{"compound": "monoclinic HfZrTaTe6", "space_group": "No. 8", "method": "HSE06+D3(BJ)", "volume [Å³/atom]": 26}
{"compound": "monoclinic Rh2Pt4In7Sn", "space_group": "No. 6", "system": "uniaxial [100] strain of +0.8%", "method": "r²SCAN", "longest distance from Rh to its first shell of neighbours [Å]": 2.777, "mean transverse strain [%]": -0.335}
{"compound": "Ti2ZrRuN4", "space_group": "P-6m2", "method": "HSE", "formation energy [eV/atom]": -0.8}
{"compound": "rhombohedral Ge7STe6", "space_group": "No. 166", "method": "GGA-PBEsol", "formation energy [eV/atom]": -0.1}
{"compound": "cubic CdSb2", "space_group": "No. 205", "method": "PET-MAD-S 1.6 (machine-learned potential)", "remark": "without LO-TO splitting", "highest zone-center phonon frequency [cm-1]": 165}
{"compound": "monoclinic Cu2Al2GeO6", "space_group": "No. 12", "method": "HSE", "calculated band gap [eV]": 3.0}
{"compound": "tetragonal Zr2MoGe2", "space_group": "No. 127", "system": "constrained to the Zr2MoSi2 lattice", "method": "r²SCAN", "density of states within about 0.2 eV of the Fermi level [states/eV per atom]": 0.299}
{"compound": "trigonal Sn7Ge4Si", "space_group": "No. 156", "method": "HSE", "density of states within about 0.4 eV of the Fermi level [states/eV per atom]": 0.061}
{"compound": "tetragonal BaYFe4P4", "space_group": "No. 123", "system": "3 GPa", "method": "HSE", "elastic constant C33 [GPa]": 170.2, "elastic constant C44 [GPa]": 90.31, "Poisson's ratio (Hill average)": 0.205, "longitudinal speed of sound in a polycrystal [km/s]": 6.584, "transverse speed of sound in a polycrystal [km/s]": 4.012, "elastic Debye temperature [K]": 533.8}
{"compound": "trigonal KLi2AcBi2", "space_group": "No. 164", "method": "r²SCAN", "density [g/cm³]": 6.044, "mean distance to the nearest neighbour [Å]": 3.085, "lattice constant a [Å]": 4.907, "lattice constant c [Å]": 9.195, "mean distance from the K site to its 12 nearest neighbours [Å]": 3.709}
{"compound": "Lu2RhCuGe4", "space_group": "Amm2", "system": "-1% uniaxial strain along [010]", "method": "r²SCAN", "density of states within about 0.2 eV of the Fermi level [states/eV per atom]": 0.264, "energy relative to the unstrained cell [meV/atom]": 0.623, "uniaxial stress, positive in tension [GPa]": -0.789}
{"compound": "tetragonal Ta4V", "space_group": "No. 87", "method": "GGA-PBEsol", "volume [Å³/atom]": 17}
{"compound": "orthorhombic Ti2Co2Al", "space_group": "No. 71", "method": "GGA-PBEsol", "lowest optical phonon at the zone centre (negative if imaginary) [cm⁻¹]": 117.4}
{"compound": "orthorhombic ordered Ba0.25Sr0.75O2", "space_group": "No. 69", "system": "uniaxial [001] strain of -3%", "method": "PET-OMAD-S (machine-learned potential)", "volume [Å³/atom]": 15}
{"compound": "rhombohedral Sc2Rh4ZnIn", "space_group": "No. 166", "method": "GGA-PBEsol", "formation energy [eV/atom]": -0.8}
{"compound": "hexagonal PuGa2", "space_group": "No. 191", "method": "PBEsol+SOC", "net magnetic moment [μB/atom]": 1.6}
{"compound": "tetragonal holmium polonide", "space_group": "No. 139", "method": "PBEsol+SOC", "density of states within about 0.4 eV of the Fermi level [states/eV per atom]": 2.459, "largest spin moment on one atom [μB]": 3.196, "largest orbital moment on one atom, in size [μB]": 4.023}
{"compound": "rhombohedral Ba2SrRu3O9", "space_group": "No. 166", "system": "6 GPa", "method": "DFT-LDA", "density of states within about 0.4 eV of the Fermi level [states/eV per atom]": 0.583}
{"compound": "monoclinic W2S", "space_group": "No. 12", "system": "constrained to the W2Se lattice", "method": "MVS", "density of states within about 0.4 eV of the Fermi level [states/eV per atom]": 0.502}
{"compound": "C10H14O4Pt", "space_group": "P-1", "system": "+1% biaxial strain in the (001) plane, other dimensions held", "method": "r2SCAN0", "calculated smallest direct gap [eV]": 4.627}
{"compound": "monoclinic LiH2I", "space_group": "No. 11", "system": "under biaxial strain of +1.5% in the (001) plane", "method": "rev-vdW-DF2", "lattice constant a [Å]": 4.185, "lattice constant b [Å]": 4.200, "lattice constant c [Å]": 9.233, "density [g/cm³]": 2.780, "mean distance to the nearest neighbour [Å]": 1.753, "shortest distance from H to its first shell of neighbours [Å]": 0.766}
{"compound": "AlGaP2Te4Se4", "space_group": "P1", "system": "+1% uniaxial strain along [100]", "method": "GGA-PBEsol", "volume [Å³/atom]": 28}
{"compound": "tetragonal Y2Mn3RuSi4", "space_group": "No. 115", "method": "r²SCAN", "bulk modulus [GPa]": 131}
{"compound": "tetragonal In5H9", "space_group": "No. 107", "method": "rev-vdW-DF2", "formation energy [eV/atom]": 0.4}
{"compound": "tetragonal BaAgAsS4", "space_group": "No. 82", "method": "r²SCAN", "formation energy [eV/atom]": -0.8}
{"compound": "Ga4BN4As", "space_group": "R3m", "system": "at 1 GPa", "method": "GGA-PBEsol", "calculated band gap [eV]": 0.0}
{"compound": "tetragonal ErFeGa5", "space_group": "No. 123", "method": "PET-OMat-S (machine-learned potential)", "shear modulus (Hill average) [GPa]": 53.44, "Young's modulus (Hill average) [GPa]": 132.6, "elastic constant C11 [GPa]": 156.2, "elastic constant C12 [GPa]": 37.49, "elastic constant C13 [GPa]": 54.11, "elastic constant C33 [GPa]": 163.5}
{"compound": "trigonal Mg5ZnSe5Te", "space_group": "No. 143", "method": "r²SCAN", "density [g/cm³]": 3.675, "mean distance to the nearest neighbour [Å]": 2.545, "lattice constant a [Å]": 7.343, "lattice constant c [Å]": 6.863, "mean distance from the Mg site to its 4 nearest neighbours [Å]": 2.614}
{"compound": "cubic NaNdTa2O6", "space_group": "No. 225", "method": "MACE-MPA-0 (machine-learned potential)", "bulk modulus [GPa]": 204}
{"compound": "CdI2-type nickel(IV) oxide", "system": "uniaxial [0001] strain of +3%", "method": "mTASK", "hole mass (harmonic mean over directions) [m_e]": 3.112}
{"compound": "trigonal SrNiPdSi", "space_group": "No. 164", "method": "WC", "remark": "doubtful: it includes the strain energy of another functional's geometry", "energy relative to the R3m structure [meV/atom]": -1.87}
{"compound": "cubic TiIrCo4", "space_group": "No. 216", "system": "uniaxial [001] strain of +2.4%", "method": "r²SCAN", "remark": "doubtful", "density of states within about 0.2 eV of the Fermi level [states/eV per atom]": 0.745, "spin polarisation near the Fermi level [%]": -29.93, "largest spin moment on one atom [μB]": 1.922}